| Compound | Case | Method | Remark | Result |
|---|---|---|---|---|
| amorphous In-Ga oxide (In:Ga = 1:1) | In atom (bonded to 6 O at 2.11 to 2.28 Å), defect-free, quenched sample 1 | HSE06 on r2SCAN geometries | such values missed their lab check, which had only other elements; a learned potential made the glass | nuclear quadrupole interaction constant C_Q(¹¹⁵In) 163 MHz |
| amorphous InGaZnO4 | In atom (with a share of the trapped electrons; neighbours O at 2.15, 2.23, 2.31, 2.31 and 2.34 Å; nearest metal In at 2.81 Å; 2.98 Å from the defect) at interstitial H (charge -1; as a hydroxyl; nearest metals Zn at 2.2 Å, Zn at 2.3 Å, Ga at 2.4 Å, In at 2.7 Å and In at 3.0 Å) | HSE06 on r2SCAN geometries | such values missed their lab check, which had only other elements; a learned potential made the glass; it may ionize in a larger cell; metals trap two of the electrons, and in HSE06 such forms are almost never as stable as charge +1; includes a lasting rearrangement of the glass | nuclear quadrupole interaction constant C_Q(¹¹⁵In) -330 MHz; asymmetry parameter of the nuclear quadrupole interaction 0.33 |
| am-In2O3 | In atom (bonded to 4 O and 1 H; to 5 O without the defect; 1.90 Å from the defect) at interstitial H (charge -1; as H on metal; nearest metals In at 1.9 Å, In at 1.9 Å, In at 2.6 Å, In at 2.6 Å and In at 3.8 Å) | HSE06 on r2SCAN geometries | such values missed their lab check, which had only other elements; a learned potential made the glass; usually not the lowest form at this charge | nuclear quadrupole interaction constant C_Q(¹¹⁵In) 315 MHz |
| In-Ga-Zn oxide (amorphous, 3:1:2 metal atomic ratio) | In atom (bonded to 5 O; 3.50 Å from the defect) at interstitial H (charge -1; as H on metal; nearest metals In at 1.8 Å, Zn at 1.8 Å, In at 2.8 Å, Zn at 2.8 Å and Zn at 3.0 Å) | DFT-r2SCAN | such values missed their lab check, which had only other elements; a learned potential made the glass; usually not the lowest form at this charge; includes a lasting rearrangement of the glass | nuclear quadrupole interaction constant C_Q(¹¹⁵In) 294 MHz; asymmetry parameter of the nuclear quadrupole interaction 0.46 |
| a-In-Zn-O (cation ratio In:Zn = 1:1) | In atom (bonded to 5 O; 3.19 Å from the defect) at an O vacancy holding one H (charge +1; as H on metal; the missing O was bonded to 4 In; nearest metals In at 2.1 Å, In at 2.2 Å, In at 2.8 Å, Zn at 3.2 Å and In at 3.2 Å) | LAK on r2SCAN geometries | such values missed their lab check, which had only other elements; a learned potential made the glass; includes a lasting rearrangement of the glass | nuclear quadrupole interaction constant C_Q(¹¹⁵In) 225 MHz |
| In-Ga-Zn oxide (amorphous, 2:1:1 metal atomic ratio) | In atom (bonded to 5 O; 2.75 Å from the defect) at interstitial H (charge +1; as a hydroxyl; nearest metals Zn at 2.4 Å, Ga at 2.5 Å, In at 2.6 Å, In at 2.7 Å and In at 2.7 Å) | DFT-r2SCAN | such values missed their lab check, which had only other elements; a learned potential made the glass | nuclear quadrupole interaction constant C_Q(¹¹⁵In) -230 MHz; asymmetry parameter of the nuclear quadrupole interaction 0.37 |
| In-Ga-Zn oxide (amorphous, 4:1:1 metal atomic ratio) | In atom (bonded to 6 O; 3.13 Å from the defect) at interstitial H (charge +1; as a hydroxyl; nearest metals In at 2.7 Å, In at 2.7 Å, In at 2.8 Å, In at 3.0 Å and In at 3.1 Å) | HSE06 on r2SCAN geometries | such values missed their lab check, which had only other elements; a learned potential made the glass; the structure isn't a minimum in HSE06; includes a lasting rearrangement of the glass | nuclear quadrupole interaction constant C_Q(¹¹⁵In) 178 MHz |
| In-Ga-Zn oxide (amorphous, 1:2:1 metal atomic ratio) | In atom (bonded to 5 O; to 6 O without the defect; 3.71 Å from the defect) at an O vacancy holding one H (charge +1; as H on metal; the missing O was bonded to 3 In and 1 Ga; nearest metals In at 1.9 Å, In at 2.5 Å, In at 2.6 Å, Ga at 2.7 Å and Zn at 3.0 Å) | HSE06 on r2SCAN geometries | such values missed their lab check, which had only other elements; a learned potential made the glass; includes a lasting rearrangement of the glass | nuclear quadrupole interaction constant C_Q(¹¹⁵In) -227 MHz |
| amorphous In-Ga-Zn oxide (In:Ga:Zn = 4:2:3) | In atom (bonded to 6 O; 3.45 Å from the defect) at interstitial H (charge -1; as H on metal; nearest metals Zn at 1.6 Å, In at 1.9 Å, In at 2.4 Å, In at 3.1 Å and In at 3.2 Å) | DFT-r2SCAN | such values missed their lab check, which had only other elements; a learned potential made the glass; usually not the lowest form at this charge; includes a lasting rearrangement of the glass | nuclear quadrupole interaction constant C_Q(¹¹⁵In) -127 MHz; asymmetry parameter of the nuclear quadrupole interaction 0.56 |
| amorphous In-Zn oxide (In:Zn = 1:3) | In atom (bonded to 6 O; 2.81 Å from the defect) at an O vacancy holding two H (charge +2; as one H on metal and a hydroxyl; the missing O was bonded to 2 In and 2 Zn; nearest metals Zn at 1.8 Å, Zn at 2.3 Å, In at 2.5 Å, In at 2.6 Å and Zn at 2.8 Å) | DFT-r2SCAN | such values missed their lab check, which had only other elements; a learned potential made the glass | nuclear quadrupole interaction constant C_Q(¹¹⁵In) -198 MHz; asymmetry parameter of the nuclear quadrupole interaction 0.86 |
| In-Ga-Zn oxide (amorphous, 10:1:1 metal atomic ratio) | In atom (bonded to 5 O; 3.20 Å from the defect) at an O vacancy holding one H (charge +1; as H on metal; the missing O was bonded to 2 In and 1 Ga; nearest metals Ga at 2.0 Å, In at 2.4 Å, In at 2.7 Å, In at 3.1 Å and In at 3.3 Å) | DFT-r2SCAN | such values missed their lab check, which had only other elements; a learned potential made the glass | nuclear quadrupole interaction constant C_Q(¹¹⁵In) -284 MHz; asymmetry parameter of the nuclear quadrupole interaction 0.86 |
| amorphous In-Ga-Zn oxide (In:Ga:Zn = 2:3:1) | In atom (bonded to 6 O; 3.18 Å from the defect) at interstitial H (charge +1; as a hydroxyl; nearest metals Ga at 2.4 Å, Ga at 2.5 Å, Ga at 2.8 Å, Ga at 2.8 Å and In at 3.2 Å) | LAK on r2SCAN geometries | such values missed their lab check, which had only other elements; a learned potential made the glass | nuclear quadrupole interaction constant C_Q(¹¹⁵In) -176 MHz |
| In-Ga-Zn oxide (amorphous, 5:1:6 metal atomic ratio) | In atom (bonded to 6 O; 4.00 Å from the defect) at an O vacancy holding one H (charge +1; as H on metal; the missing O was bonded to 2 In and 2 Zn; nearest metals Zn at 2.0 Å, In at 2.3 Å, Zn at 2.4 Å, In at 2.5 Å and Zn at 2.9 Å) | LAK on r2SCAN geometries | such values missed their lab check, which had only other elements; a learned potential made the glass | nuclear quadrupole interaction constant C_Q(¹¹⁵In) -153 MHz |
| amorphous In-Ga-Zn oxide (In:Ga:Zn = 5:1:3) | In atom (bonded to 6 O; 2.72 Å from the defect) at interstitial H (charge -1; as a hydroxyl; nearest metals Zn at 2.4 Å, Zn at 2.4 Å, In at 2.7 Å, In at 2.7 Å and Ga at 2.7 Å) | LAK on r2SCAN geometries | such values missed their lab check, which had only other elements; a learned potential made the glass; it may ionize in a larger cell; metals trap two of the electrons, and in HSE06 such forms are almost never as stable as charge +1 | nuclear quadrupole interaction constant C_Q(¹¹⁵In) 138 MHz |
| amorphous In-Ga-Zn oxide (In:Ga:Zn = 3:1:1) | In atom (bonded to 5 O at 2.06 to 2.18 Å), defect-free, quenched sample 1 | HSE06 on r2SCAN geometries | such values missed their lab check, which had only other elements; a learned potential made the glass | nuclear quadrupole interaction constant C_Q(¹¹⁵In) -224 MHz |
| In-Ga-Zn oxide (amorphous, 2:1:2 metal atomic ratio) | In atom (bonded to 6 O; 2.84 Å from the defect) at interstitial H (charge -1; as a hydroxyl; nearest metals Zn at 2.3 Å, In at 2.5 Å, Zn at 2.5 Å, In at 2.6 Å and Ga at 2.7 Å) | HSE06 on r2SCAN geometries | such values missed their lab check, which had only other elements; a learned potential made the glass; it may ionize in a larger cell; metals trap two of the electrons, and in HSE06 such forms are almost never as stable as charge +1; includes a lasting rearrangement of the glass | nuclear quadrupole interaction constant C_Q(¹¹⁵In) 162 MHz |
| amorphous In-Ga oxide (In:Ga = 3:1) | In atom (bonded to 7 O at 2.13 to 2.62 Å), defect-free, quenched sample 3 | DFT-r2SCAN | such values missed their lab check, which had only other elements; a learned potential made the glass | nuclear quadrupole interaction constant C_Q(¹¹⁵In) -132 MHz; asymmetry parameter of the nuclear quadrupole interaction 0.22 |